Simulation summary

| Formula | System | Method | Remark | Threshold recoil energy (at which the Hf leaves as HfBr3O) [eV] |
|---|---|---|---|---|
| amorphous HfO2 with 6.7 OH per nm², then modified (OH replaced by Br: 6.7 per nm²) | recoil ejection of HfBr3 from the surface, kick along the outward normal to the group HfBr3 as a whole with ligands that it shared with its neighbours, which has 2 Hf-O and 1 Br-Hf bonds to the surface and whose Hf lies 2.07 Å below the highest atom, 1.19 nm² cell at 0 K | r²SCAN molecular dynamics | not checked against measurements; it probably comes clear as an ion, and the cost of making it neutral is counted; may be off, as the trajectory didn't conserve energy well; a learned potential made the glass; the threshold for a recoil of one of its atoms alone could be quite different | 10.4 |